Computed values

amorphous InGaZnO4, O atom (bonded to 2 In and 2 Ga; 3.61 Å from the defect) at an O vacancy holding one H (charge -1; as H on metal; the missing O was bonded to 3 In and 1 Ga; nearest metals In at 1.6 Å, In at 1.8 Å, In at 2.2 Å, Zn at 3.5 Å and Ga at 3.6 Å) by LAK on r2SCAN geometries (remark: such values missed their lab check; a learned potential made the glass; metals trap two of the electrons, and in HSE06 such forms are almost never as stable as charge +1; the sign means little, as η is near 1) → quadrupole coupling C_Q of ¹⁷O -1.23 MHz
W impurity at the Sigma 11 (113) symmetric tilt boundary about [1$\bar{1}$0] in fcc Cu, areal solute density 1/0.85 nm⁻² by GGA-PBEsol (remark: only its sign in r2SCAN was checked against measurements) → Rice-Wang change in the work of separation per solute atom (negative if embrittling) (solute left where the cleavage finds it) 1.54 eV
amorphous 1:2:1 indium-gallium-zinc oxide, O atom (bonded to 1 Ga and 2 Zn; 3.64 Å from the defect) at an O vacancy (charge 0; the missing O was bonded to 1 In, 2 Ga and 1 Zn; nearest metals In at 1.4 Å, Ga at 1.8 Å, Zn at 2.5 Å, Ga at 2.5 Å and Ga at 3.5 Å) by r²SCAN (remark: such values missed their lab check; a learned potential made the glass) → quadrupole coupling C_Q of ¹⁷O 5.57 MHz, field-gradient asymmetry η 0.43
amorphous 5:1:6 indium-gallium-zinc oxide, In atom (neighbours O at 2.02, 2.06, 2.14, 2.17 and 2.19 Å; nearest metal Ga at 3.07 Å; 2.64 Å from the defect) at an O vacancy (charge +1; the missing O was bonded to 1 In, 1 Ga and 2 Zn; nearest metals Ga at 1.7 Å, Zn at 1.8 Å, Zn at 2.0 Å, In at 2.6 Å and Zn at 3.3 Å) by r²SCAN (remark: a learned potential made the glass; this form is never the stable one in HSE06) → net s spin on the atom (in its PAW sphere) -0.002 electrons, net p spin on the atom (in its PAW sphere) -0.002 electrons, net d spin on the atom (in its PAW sphere) 0.002 electrons
(101)-oriented alpha-cristobalite SiO$_{2}$ with a silanol number of 4.9 OH/nm2 (all single silanols), reaction O-SiH3* + H → O-SiH2* + H2 (hydrogen abstraction by a radical; following O-H* + SiH3(NiPr2) → O-SiH3* + HNiPr2; the grafted Si is bonded to one O of the surface), cell area 1.63 nm² by HSE06-D3(BJ)//r2SCAN+rVV10 (remark: not checked against measurements) → reaction energy (from the separated reactants to the separated products) -0.51 eV, reaction energy (from the separated reactants to the adsorbed products, before desorption) -0.60 eV, desorption energy of the gaseous product 0.09 eV
amorphous HfO$_{2}$ surface with an OH density of 6.7 nm⁻², reaction OH* + PhPO3H2 → C6H6O3P* + H2O (with further changes of bonds; PhPO3H2 = phenylphosphonic acid), surface cell area 1.19 nm² by r2SCAN+rVV10 (remark: one patch of a glass that a learned potential made) → H-O distance at the transition state (a bond that the reaction forms) 1.16 Å, Hf-O distance at the transition state (a bond that the reaction forms) 2.12 Å, O-H distance at the transition state (a bond that the reaction breaks) 1.25 Å, Hf-O distance at the transition state (a bond that the reaction breaks) 2.20 Å, lower bound on the transition state's imaginary frequency 65 cm-1
surface step RuH(PF$_{3}$)$_{2}$(ads) → Ru(PF$_{3}$)$_{2}$(ads) + H(ads) on CsCl-structured RuSi(110) with mixed Ru/Si termination by harmonic transition-state theory on rev-vdW-DF2 (remark: this method missed its lab check on barriers) → log10 of the forward rate constant in s⁻¹ (200 °C) 7.4, log10 of the forward rate constant in s⁻¹ (300 °C) 8.4, log10 of the forward rate constant in s⁻¹ (400 °C) 9.2, log10 of the backward rate constant in s⁻¹ (300 °C, per site at unit coverages) 10.2
t-ZrO$_{2}$:Ba (P42/nmc) with 3.12% Ba on the cation sublattice and 1.56% charge-compensating V_O on the O sublattice, ε$_{xx}$ = ε$_{yy}$ = +2% referred to the polar phase's (111) plane, this phase's own lowest-energy orientation, one SQS realization, Zr$_{31}$BaO$_{63}$ by GGA-PBEsol (remark: not checked against measurements; the tetragonal cell is distorted, and is tetragonal only on average) → mean optical permittivity 5.49
rutile TiO2 with 2 Si for Ti in 8 formula units, one quasi-random cell, stress-free, space group Cm, the ideal rutile cell's axes a ≤ b by DFT-LDA (remark: the same calculation in PBEsol on the r2SCAN+rVV10 structure missed its lab check; its symmetry isn't settled) → optical permittivity along a 6.31, optical permittivity along b 6.31, optical permittivity along c 7.38
β-Si3N4(0001) with 6.0 NH2 and 6.0 NH per nm², C atom (bonded to 3 F and C; C-F 1.32 to 1.36 Å, C-C 1.55 Å) of intact adsorbed hexafluoroacetylacetone (enol), coverage 0.67 per nm² by r2SCAN on r2SCAN+rVV10 geometries (remark: at best metastable, as a reacted form is lower) → Bader charge of C (ground state) 1.82 e
the reaction Al(C2H5)F2* → AlF2* + C2H5* on Al-terminated RuAl(100) by RPBE//rev-vdW-DF2 → activation barrier from the adsorbed reactant 1.24 eV, energy of the transition state relative to the gas-phase reactant -0.47 eV
t-Hf$_{0.5}$Zr$_{0.5}$O$_{2}$:Gd (P42/nmc) with 12.5% Gd on the cation sublattice and 3.12% charge-compensating V_O on the O sublattice, cell and ions relaxed to zero stress, single Hf$_{14}$Zr$_{14}$Gd$_{4}$O$_{62}$ SQS cell by r2SCAN+rVV10 (remark: the tetragonal cell is distorted, and is tetragonal only on average; nearer to cubic than to tetragonal) → density 8.279 g/cm³, effective polar phonon frequency 253 cm-1
scission of surface-bound C$_{2}$H$_{5}$ into surface-bound CH$_{3}$ and CH$_{2}$ on Ru(0001) by rev-vdW-DF2 (remark: this method missed its lab check) → activation barrier from the adsorbed reactant 0.95 eV
one fluorine atom introduced into the amorphous Ti$_{35}$Al$_{15}$N$_{50}$ structure, in one cell, at the most stable site, with nearby atoms Al 1.81, Ti 2.05, N 2.52 Å away, without zero-point energy by r²SCAN (remark: not checked against measurements; a most stable site has a host atom moved to another place, and a lower one may have been missed; a learned potential made the glass) → solution energy at the most stable site (per atom, from F2 gas) -4.79 eV
t-ZrO$_{2}$:La (P42/nmc) with 6.25% La on the cation sublattice and 1.56% charge-compensating V_O on the O sublattice, ε$_{xx}$ = ε$_{yy}$ = -3% referred to the polar phase's (001) plane, this phase's own lowest-energy orientation, one SQS realization, Zr$_{30}$La$_{2}$O$_{63}$ by GGA-PBEsol (remark: not checked against measurements) → shortest edge of the pseudocubic cell 4.924 Å, middle edge of the pseudocubic cell 5.126 Å, longest edge of the pseudocubic cell 5.259 Å
Si$_{0.5}$Ge$_{0.5}$(100) (2×1) reconstruction with one H on each atom of the dimers, etch step (*Si)2(*SiH)GeH + HF(g) → (*Si)(*SiH)GeHF + *SiH (HF breaking the Ge-Si back bond), initial Ge site coordination: 1 H at 1.54 Å + 3 Si at 2.40/2.41/2.44 Å, A$_{cell}$ = 1.22 nm² by r2SCAN+rVV10 (remark: one random arrangement of the alloy) → length of the new Ge-F bond in the product 1.76 Å, length of the new Si-H bond in the product 1.48 Å
B substituting for Si at the Σ5 (310)[001] symmetric tilt grain boundary in fluorite CoSi2, GB solute coverage = 1.12 atoms nm⁻² by GGA-PBEsol (remark: not checked against measurements; a lower structure may exist) → segregation energy from the same sort of site in bulk CoSi2 (negative if bound) (most stable site) -1.69 eV
halite-type Al$_{0.67}$Sc$_{0.33}$N with gallium replacing 33.3% of the host cations, cell and ions relaxed to zero stress, single Sc$_{16}$Al$_{16}$Ga$_{16}$N$_{48}$ SQS cell by HSE06 on r2SCAN+rVV10 geometries (remark: the same calculation in r2SCAN+rVV10 missed its lab check) → energy relative to the wurtzite phase 272.1 meV per formula unit
Si (elemental silicon), O$_\text{i}$ center, defect charge 0, C2 point symmetry by PBEsol at r2SCAN's lattice → mean distance from O to 2 Si neighbours (for the defect's O, 64-site cell, one k-point) 1.635 Å
TiBr4 adsorbed on bare Rh(111), coverage 1.01 per nm², intact by vdW-DF2 (remark: the same calculation in r2SCAN+rVV10 missed its lab check; partly dissociated, with a bond stretched by over 18%) → adsorption energy (negative if bound) -1.88 eV
wurtzite GaN with Zn on 25% of the cation sites and Ti on 25% of the cation sites, stress-free, one quasi-random Ga24Zn12Ti12N48 cell, lowest unconstrained path found for polarization reversal in 48 formula units by GGA-PBEsol (remark: not checked against measurements) → switching barrier 84.7 meV per formula unit
cleavage of bromine from surface-bound TaBr$_{2}$, with TaBr and Br both staying adsorbed, on TaSi$_{2}$(10$\bar{1}$2) terminated by silicon by r2SCAN+rVV10//rev-vdW-DF2 (remark: this method puts whole depositions too far uphill) → reaction energy (each species adsorbed separately) -0.19 eV
B-ditantalum pentoxide, Al$_\text{Ta}$ center by HSE (remark: a charge may not be stable; the host's gap is unsure) → transition level above valence band (0/-1) 1.19 eV, transition level below conduction band (0/-1) 3.57 eV, transition level above valence band (-1/-2) 1.26 eV, transition level below conduction band (-1/-2) 3.50 eV
CHC/NiSi(010) (Ni/Si-terminated, axis convention b < a < c) by rev-vdW-DF2 → net Bader charge on the adsorbate -2.01 e, work function change on adsorption (one adsorbate per 1.16 nm²) -0.19 eV, highest harmonic wavenumber of the adsorbate 3030 cm-1
gaseous TaF4Cl, name: chlorotetrafluorotantalum by binary-encounter-Bethe (BEB) theory on Hartree-Fock orbitals with an ωB97M-V threshold (remark: not checked against measurements; Hartree-Fock's electronic state may differ from DFT's) → total electron-impact ionization cross section at 15 eV 0.188 Å², total electron-impact ionization cross section at 20 eV 1.24 Å², total electron-impact ionization cross section at 30 eV 4.25 Å², total electron-impact ionization cross section at 50 eV 7.43 Å², total electron-impact ionization cross section at 70 eV 8.74 Å², total electron-impact ionization cross section at 100 eV 9.31 Å²
reaction Ti(CH2)* → Ti* + CH2* on Al-terminated γ-TiAl(110) by RPBE//rev-vdW-DF2 (remark: the saddle has no imaginary mode on a rigid slab; the barrier may be too low, as DFT didn't follow the whole path) → activation barrier from the adsorbed reactant 0.92 eV
hexagonal MoSi$_{2}$(10$\bar{1}$1) surface (Si-terminated) containing one As-on-Mo point defect at a depth of 4.6 Å by BEEF-vdW on rescaled rev-vdW-DF2 geometries (remark: the same calculation in rev-vdW-DF2 missed its lab check on pure metals) → substitution energy (As taken from gaseous AsH3 minus 3/2 H2, Mo returned to solid Mo) 4.20 eV
[SrCl(OH)(H$_{2}$O)$_{5}$] (solvent: water), distorted pentagonal bipyramidal, singlet by ωB97M-V/SMD//B3LYP-D4 with no outer waters → intrinsic atomic orbital charge on Sr 1.78 e, intrinsic atomic orbital charge on the Cl ligand -0.93 e, mean intrinsic atomic orbital charge per water ligand -0.03 e, intrinsic atomic orbital charge on the hydroxide ligand -0.72 e, intrinsic atomic orbital charge on the most positive H 0.427 e
dissociation of adsorbed CH$_{3}$NC(CH$_{3}$)NCH$_{2}$ into adsorbed CH$_{3}$NC(CH$_{3}$)NCH and H on the Al/Co-terminated CoAl(110) surface by harmonic transition-state theory on rev-vdW-DF2 (remark: this method missed its lab check on barriers) → log10 of the forward rate constant in s⁻¹ (200 °C) 13.0, log10 of the forward rate constant in s⁻¹ (300 °C) 13.1, log10 of the forward rate constant in s⁻¹ (400 °C) 13.1, log10 of the backward rate constant in s⁻¹ (300 °C, per site at unit coverages) 7.0, log10 of the reaction probability per collision from the gas (300 °C) 0.0
MgO (magnesium monoxide), P$_\text{O}$ center, overall spin moment 1 μB when the defect charge is 0, 0 μB when it is -1 by r²SCAN (remark: this method missed its lab check) → transition level above valence band (0/-1) 2.49 eV, transition level below conduction band (0/-1) 3.20 eV
gas-phase dissociation GaMe2(NCO)⁺ → GaMe2⁺ + NCO by ωB97M-V//ωB97X-D3(BJ) (remark: not checked against measurements) → dissociation energy at 0 K 1.15 eV
bare Co(0001) slab, S atom (bonded to 3 Co of the surface) of reacted H2S (split into S (on Co) and 2 × H (on Co)), θ = 1.19 nm⁻² by PBEsol ΔSCF on r2SCAN+rVV10 geometries (remark: not checked against measurements; other products may be lower) → core-level S 2p3/2 binding-energy shift (relative to S bonded to 2 H in gaseous H2S, after adding the adsorbate-free surface's work function) -3.98 eV